{"compound": "amorphous SiO2 surface with an OH density of 4.1 nm⁻²", "system": "tricarbonyl(trimethylenemethane)ruthenium adsorbed on a full inhibitor layer of butyltrihydroxysilane (bound by Si(nBu)(OH)3 + H* → SiC4H11O2* + H2O; 2.8 per nm²), less one molecule per cell,, surface cell area 1.45 nm²", "method": "transition-state theory on optB88-vdW//r2SCAN+rVV10", "remark": "not checked against measurements; one patch of a glass that a learned potential made; the slab has a lower form; with estimated vibrations", "Arrhenius activation energy of molecular desorption (250 °C) [eV]": 0.80, "log10 of the rate constant of molecular desorption in s⁻¹ (150 °C)": 8.0, "log10 of the rate constant of molecular desorption in s⁻¹ (250 °C)": 9.9, "log10 of the rate constant of molecular desorption in s⁻¹ (350 °C)": 11.1}
{"compound": "intermediate complex on the reactant side of the transition state for the gas-phase insertion TaBr5 + SiF2 → Ta(SiBrF2)Br4", "system": "multiplicity = 1", "method": "r2SCAN-D4//ωB97X-D3(BJ)", "remark": "not checked against measurements", "enthalpy at 298 K relative to the separated reactants [kJ/mol]": -43.8}
{"compound": "amorphous TiO2 surface with an OH density of 4.1 nm⁻²", "system": "reaction O-H* + Ru(EtCp)2 → O-Ru(EtCp)* + EtCpH (Ru(EtCp)2 = bis(ethylcyclopentadienyl)ruthenium) at a full inhibitor layer of (dimethylamino)trimethylsilane (bound by SiMe3(NMe2) + H* → SiC3H9* + C2H7N; 3.4 per nm²), less one molecule per cell,, surface cell area 1.46 nm²", "method": "optB88-vdW//r2SCAN+rVV10", "remark": "not checked against measurements; one patch of a glass that a learned potential made", "transition-state energy (relative to the separated reactants) [eV]": 0.73, "activation barrier (from the adsorbed state) [eV]": 1.95, "shift of the transition-state energy by the inhibitor (inhibited less uninhibited surface, each at its best site) [eV]": 0.71, "reaction energy (from the separated reactants to the adsorbed products) [eV]": -0.30, "reaction energy (from the separated reactants to the separated products) [eV]": 1.19}
{"compound": "amorphous In-Ga-Zn oxide (In:Ga:Zn = 1:2:1)", "system": "Ga atom (bonded to 4 O; 2.77 Å from the defect) at an O vacancy (charge +2; the missing O was bonded to 2 In and 1 Ga; nearest metals In at 2.4 Å, Ga at 2.6 Å, Ga at 2.8 Å, In at 3.0 Å and Ga at 3.2 Å)", "method": "LAK on r2SCAN geometries", "remark": "such values missed their lab check; a learned potential made the glass", "quadrupole coupling C_Q of ⁷¹Ga [MHz]": 19.4}
{"compound": "gas-phase reaction CH3C(CH3)NCCH → CH3C(CH2)NCCH + H", "method": "a collision-limit estimate on PBE0-D3(BJ) with Lindemann falloff", "remark": "not checked against measurements", "log10 of an upper bound on the rate constant in s⁻¹ (300 °C, in 100 Pa of N2)": -14.8}
{"compound": "Cl-passivated Si(100)-2×1 with each dimer atom bonded to one Cl", "system": "reaction Cl* + SiHCl3 → H* + SiCl4, cell footprint 1.18 nm², gas pressure set to 10 Pa", "method": "transition-state theory on r2SCAN+rVV10", "remark": "this method missed its lab check on sticking probabilities", "Arrhenius activation energy of the reaction from the adsorbed state (250 °C) [eV]": 1.91, "log10 of the prefactor of the reaction from the adsorbed state in s⁻¹ (250 °C)": 11.4, "log10 of the rate constant of the reaction from the adsorbed state in s⁻¹ (250 °C)": -6.9, "log10 of the reverse rate constant in s⁻¹ (250 °C)": -7.1, "log10 of the reaction probability per collision (250 °C)": -21.3}
{"compound": "unsupported (11-20) nanosheet of 10 cation layers taken from the wurtzite polymorph of AlN (P6_3mc)", "system": "double-sided NH3 adsorption, 1 per side per 27 Å² cell", "method": "one-shot HSE06 on r2SCAN+rVV10 orbitals and geometries", "remark": "not checked against measurements; sensitive to the arrangement of H", "change in ionisation energy from the bare film (from the bulk band edge, mean of both faces) [eV]": -0.27}
{"compound": "clean molybdenum (110) surface", "system": "reaction MoCl5 → MoCl4* + Cl* at a full inhibitor layer of trimethoxy(propyl)silane (bound by Si(nPr)(OMe)3 → SiC5H13O2* + CH2O* + ½ H2; 2.0 per nm²), surface cell area 1.54 nm²", "method": "r2SCAN+rVV10", "remark": "not checked against measurements; the inhibitors move aside, over an unknown barrier", "reaction energy (from the separated reactants to the adsorbed products) [eV]": -4.13}